Ti5Pd [P4/mmm, No. 123] / vdW-DF-cx / density of electronic states g(E) within roughly 0.2 eV on either side of the Fermi level: 1.258 states/eV per atom
VMo2N3 [R32, No. 155] / LDA / density of electronic states g(E) within roughly 0.2 eV on either side of the Fermi level: 0.489 states/eV per atom
Mg3GeN [Pm-3m, No. 221] / HSE06 / density of electronic states g(E) within roughly 0.2 eV on either side of the Fermi level: 0.486 states/eV per atom
Hf2SiN [Immm, No. 71] / PBEsol / density of electronic states g(E) within roughly 0.2 eV on either side of the Fermi level: 0.480 states/eV per atom / mean Fermi velocity ⟨vF⟩: 4.163 10⁵ m/s / isotropic shear modulus μ (Hill approximation): 44.40 GPa / Young's modulus E in the Hill approximation: 121.8 GPa / Poisson's ratio (Voigt–Reuss–Hill average): 0.371 / isotropic aggregate VP: 4.415 km s⁻¹
Hf2SiO [P63/mmc, No. 194] / r2SCAN / density of electronic states g(E) within roughly 0.2 eV on either side of the Fermi level: 0.264 states/eV per atom
TaMoSi [Ima2, No. 46] / PBEsol / density of electronic states g(E) within roughly 0.2 eV on either side of the Fermi level: 0.787 states/eV per atom / isotropic shear modulus μ (Hill approximation): 119.2 GPa / Young's modulus E in the Hill approximation: 306.8 GPa / ħω_p (directional average): 3.818 eV / orientation-averaged ρλ product: 11.49 10⁻¹⁶ Ω m² / Poisson's ratio (Voigt–Reuss–Hill average): 0.287
LaCu4Ga [Cmmm, No. 65] / HSE06 / density of electronic states g(E) within roughly 0.2 eV on either side of the Fermi level: 0.378 states/eV per atom
LuRhPtAu [Pmmm] / HSE06 / density of electronic states g(E) within roughly 0.2 eV on either side of the Fermi level: 0.469 states/eV per atom / mean Fermi velocity ⟨vF⟩: 5.243 10⁵ m/s / isotropic shear modulus μ (Hill approximation): 76.09 GPa / Young's modulus E in the Hill approximation: 198.5 GPa / Poisson's ratio (Voigt–Reuss–Hill average): 0.304 / isotropic aggregate VP: 4.056 km s⁻¹
V5Ge [Cmmm, No. 65], at 5 gigapascals / HSE06 / density of electronic states g(E) within roughly 0.2 eV on either side of the Fermi level: 0.504 states/eV per atom
ScCdPt4 [F-43m, No. 216] / HSE06 / density of electronic states g(E) within roughly 0.2 eV on either side of the Fermi level: 0.332 states/eV per atom / isotropic shear modulus μ (Hill approximation): 61.91 GPa / Young's modulus E in the Hill approximation: 167.5 GPa / elastic constant C11: 247.1 GPa / elastic constant C12: 160.9 GPa / elastic constant C44: 78.93 GPa
Zr2Cu2GeSiP2 [P-4m2, No. 115] / PBEsol / density of electronic states g(E) within roughly 0.2 eV on either side of the Fermi level: 0.145 states/eV per atom / isotropic shear modulus μ (Hill approximation): 97.74 GPa / Young's modulus E in the Hill approximation: 240.6 GPa / elastic constant C11: 285.6 GPa / elastic constant C12: 88.88 GPa / elastic constant C13: 93.39 GPa
SnGeSi [C2/m, No. 12], biaxially strained by -1.6% in the (100) plane / BEEF-vdW / density of electronic states g(E) within roughly 0.2 eV on either side of the Fermi level: 0.033 states/eV per atom / strain-induced change in total energy: 5.503 meV per atom / mean in-plane stress σ∥ (positive = tensile): -2.062 GPa
Ba2MgSbO6 [Fm-3m] / WC / density of electronic states g(E) within roughly 0.2 eV on either side of the Fermi level: 0.755 states/eV per atom
CaZn2 [Imma] / r2SCAN / density of electronic states g(E) within roughly 0.2 eV on either side of the Fermi level: 0.472 states/eV per atom / ħω_p (directional average): 4.670 eV / orientation-averaged ρλ product: 15.31 10⁻¹⁶ Ω m²
TiNb2Si2C5 [R3m, No. 160] / PBEsol / density of electronic states g(E) within roughly 0.2 eV on either side of the Fermi level: 0.400 states/eV per atom / isotropic shear modulus μ (Hill approximation): 62.19 GPa / Young's modulus E in the Hill approximation: 168.6 GPa / elastic constant C11: 340.8 GPa / elastic constant C12: 126.2 GPa / elastic constant C13: 126.9 GPa
Au2Cu2In [C2/m, No. 12] / r2SCAN / density of electronic states g(E) within roughly 0.2 eV on either side of the Fermi level: 0.280 states/eV per atom / orientation-averaged ρλ product: 9.042 10⁻¹⁶ Ω m²
NbGa [Cmcm, No. 63] / HISS / density of electronic states g(E) within roughly 0.2 eV on either side of the Fermi level: 0.176 states/eV per atom / mean Fermi velocity ⟨vF⟩: 4.931 10⁵ m/s
Ni2InSb [P-6m2] / BLYP / density of electronic states g(E) within roughly 0.2 eV on either side of the Fermi level: 0.640 states/eV per atom / mean Fermi velocity ⟨vF⟩: 5.593 10⁵ m/s
In2Al2N3As [Pmm2, No. 25] / r2SCAN+rVV10+SOC / density of electronic states g(E) within roughly 0.2 eV on either side of the Fermi level: 0.102 states/eV per atom
TaSi [Cmcm, No. 63] / MS-B86bl / density of electronic states g(E) within roughly 0.2 eV on either side of the Fermi level: 0.508 states/eV per atom
MnNiSe2 [P-4m2, No. 115] / rVV10 / density of electronic states g(E) within roughly 0.2 eV on either side of the Fermi level: 0.666 states/eV per atom / mean Fermi velocity ⟨vF⟩: 2.450 10⁵ m/s / DOS spin polarization near EF: 46.28 % / isotropic shear modulus μ (Hill approximation): 23.64 GPa / Young's modulus E in the Hill approximation: 61.19 GPa / elastic constant C11: 114.4 GPa
1T-SiTe2 [P-3m1, No. 164], uniaxially strained by +2% along [11-20] / r2SCAN+D3(BJ) / density of electronic states g(E) within roughly 0.2 eV on either side of the Fermi level: 0.384 states/eV per atom / mean Fermi velocity ⟨vF⟩: 5.044 10⁵ m/s / strain-induced change in total energy: 1.312 meV per atom / uniaxial normal stress (compression negative): 0.856 GPa
HfMnPdRh [F-43m, No. 216] / r2SCAN / density of electronic states g(E) within roughly 0.2 eV on either side of the Fermi level: 0.629 states/eV per atom / mean Fermi velocity ⟨vF⟩: 5.069 10⁵ m/s / DOS spin polarization near EF: 3.58 % / highest spin magnetic moment among all atomic sites: 4.252 Bohr magnetons
SrMgZnGa2 [I-4m2, No. 119], biaxially strained by +1.5% in the (110) plane / r2SCAN+SOC / density of electronic states g(E) within roughly 0.2 eV on either side of the Fermi level: 0.414 states/eV per atom / strain-induced change in total energy: 3.098 meV per atom / mean in-plane stress σ∥ (positive = tensile): 1.487 GPa
NdInOSe2 [P4/nmm] / PBEsol+SOC / density of electronic states g(E) within roughly 0.2 eV on either side of the Fermi level: 1.213 states/eV per atom / highest spin magnetic moment among all atomic sites: 2.754 Bohr magnetons / magnitude of the largest atomic orbital magnetic moment: 2.171 Bohr magnetons
TiSnTe4 [P3m1, No. 156], +1.5% (0001) biaxial strain, out-of-plane dimension fixed / r2SCAN+SOC / density of electronic states g(E) within roughly 0.2 eV on either side of the Fermi level: 0.428 states/eV per atom
InTiZnGa [Pmmm, No. 47] / vdW-DF-cx / density of electronic states g(E) within roughly 0.2 eV on either side of the Fermi level: 0.314 states/eV per atom / mean Fermi velocity ⟨vF⟩: 6.335 10⁵ m/s
VTaGe4 [C2/m, No. 12] / HSE12s / density of electronic states g(E) within roughly 0.2 eV on either side of the Fermi level: 0.290 states/eV per atom
ScHfAu2 [Fm-3m, No. 225] / LDA / density of electronic states g(E) within roughly 0.2 eV on either side of the Fermi level: 0.988 states/eV per atom / mean Fermi velocity ⟨vF⟩: 3.990 10⁵ m/s
LaNiAs [I41md, No. 109] / PBEsol / density of electronic states g(E) within roughly 0.2 eV on either side of the Fermi level: 0.552 states/eV per atom
WSi [P4/nmm], +2% uniaxial strain along [100], other dimensions held / HSE06 / density of electronic states g(E) within roughly 0.2 eV on either side of the Fermi level: 0.201 states/eV per atom / mean Fermi velocity ⟨vF⟩: 4.826 10⁵ m/s / strain-induced change in total energy: 6.959 meV per atom / uniaxial normal stress (compression negative): 7.773 GPa
NiGe2 [Fm-3m, No. 225], lattice parameters set to NiSi2 values / OFR2 / density of electronic states g(E) within roughly 0.2 eV on either side of the Fermi level: 0.301 states/eV per atom / mean Fermi velocity ⟨vF⟩: 8.016 10⁵ m/s / highest spin magnetic moment among all atomic sites: 0.000 Bohr magnetons